DFT results

Compound	Symmetry	System	Method	Remark	Result	measured
Pb5CdSe3S3	#123	-	MN15	doubtful	computed Eg^dir 1.893 eV	-
La6CuAuAl6Si4	#189	+3% biaxial strain in the (0001) plane	PBEsol	-	volume 22.4 Å³ per atom	-
MgCd3TeSe3	R3m	-	PBEsol	-	ΘD (elastic) 181.7 K	-
2H-ZnS	-	-	HSE06	-	computed E_gap 3.40 eV	band gap 3.91 eV (2H, 2 K, gap at Gamma)
MnPtCoGe	F-43m	-	PBEsol+DMFT	-	maximum PM-phase persistent d-shell moment 3.733 μB; max. instantaneous d moment 3.852 μB	-
Sr2AuP	#160	-	PBEsol	doubtful	harmonic average of the effective mass of holes over crystal directions 1.591 m₀	-
AgGaSO	#5	-	r2SCAN+D4	doubtful: a label or description may not fit the structure that was computed	optical transition energy (median) 6.274 eV	-
Sc2In2AlN5	#166	R-3m order with 25% unlike pairs	r2SCAN	-	volume 11.3 Å³ per atom	-
Pd9CuSn2	#123	-	PET-OMat-S (machine-learned potential)	-	stiffness matrix element C44 66.07 GPa; νH 0.373; aggregate compressional wave velocity VP 4.282 km/s; polycrystalline shear wave velocity 1.925 km/s; ΘD (elastic) 257.4 K	-
Mg6Ag2Ga	P-3m1	-	SOGGA	-	E_f -0.11 eV atom⁻¹	-
MgFePd6	#123	+1% biaxial strain in the (001) plane	PBEsol	-	N(E) within ~0.2 eV of EF 0.897 states/eV per atom; electron spin polarization in an energy window around EF -7.63 %; largest atomic spin magnetic moment 3.187 μB; spin-orbit-induced magnetic anisotropy energy (positive for an easy axis) -0.013 meV atom⁻¹; Ku -0.140 MJ/m³; orbital moment of the most magnetic element 0.058 μB	-
LaGa6Al	#123	+3% uniaxial strain along [110], other dimensions held	r2SCAN	-	mean NN distance 2.666 angstrom; min. Al–1NN distance 2.701 angstrom; distance from Al to its farthest first-shell neighbor 2.701 angstrom	-